Calculated properties

manganese at the Σ9 (221)[11̄0] symmetric tilt grain boundary in fcc rhodium, substituting on the most compressed Rh site, one solute atom per 0.87 nm² by r²SCAN (remark: this method missed its lab check) -> E_seg vs. substitutional solute in bulk Rh (E_seg < 0: segregation favored) -0.04 eV